DFT results

formula	symmetry	case	functional	ΔH$_{f}$ [eV/atom]	expt.
IrOsLa$_{2}$I	P$\bar{6}$m2	-	r2SCAN+rVV10	-0.85	-
PtPdLi$_{2}$	Imm2	-	r2SCAN meta-GGA	-0.53	-
Co$_{2}$KAs$_{2}$	I4/mmm	-	r2SCAN+rVV10	-0.37	-
NbCu$_{3}$TeSe$_{3}$	R3m	-	r2SCAN meta-GGA	-0.55	-
NaAsS$_{2}$	Cc	-	r2SCAN+rVV10	-0.72	-
B$_{2}$S$_{2}$O$_{9}$	C2	-	r2SCAN+rVV10	-1.78	-
NaEuCl4	P-1	-	r2SCAN+rVV10	-2.28	-
scandium oxyhydroxide (ScO(OH))	Cmc2$_{1}$	-	r2SCAN+rVV10	-2.86	ScO(OH) (orthorhombic): formation enthalpy -1093.3 kJ/mol (298 K)
AlGeVO$_{6}$	C2	-	r2SCAN meta-GGA	-2.44	-
NbGaK$_{2}$S$_{4}$	I$\bar{4}$2m	-	r2SCAN+rVV10	-1.14	-
Sc$_{2}$FeTe$_{2}$	I$\bar{4}$2d	spin-restricted	r2SCAN meta-GGA	-0.78	-
In$_{3}$SrGe	I4mm	-	r2SCAN meta-GGA	-0.33	-
HgCaBa	I4mm	-	DFT (PBEsol)	-0.41	-
Sn$_{2}$BaTe$_{2}$S	Pmn2$_{1}$	-	r2SCAN meta-GGA	-0.95	-
rhombohedral lanthanum aluminum oxide	-	-	r2SCAN meta-GGA	-3.62	formation enthalpy -1801.6 kJ/mol (perovskite, 298 K)
HI	C2/c	-	r2SCAN+rVV10	0.01	-
BiPaO4	P4/nmm	-	r2SCAN meta-GGA	-2.81	-
AlNSCl$_{3}$	C2/m	-	HSE06+D3	-0.93	-
TaTh$_{2}$ScO$_{8}$	P2	-	r2SCAN meta-GGA	-3.80	-
BeY$_{2}$LuB$_{5}$	Amm2	-	r2SCAN meta-GGA	-0.53	-
OsIrBe₂Si	No. 129	-	r2SCAN meta-GGA	-0.34	-
Sb$_{5}$Te$_{4}$	C2/m	spin-restricted	r2SCAN meta-GGA	-0.08	-
RhLiS$_{2}$	R$\bar{3}$m	-	r2SCAN meta-GGA	-0.92	-
CeBaCs$_{2}$O$_{4}$	C2/m	-	r2SCAN meta-GGA	-2.61	-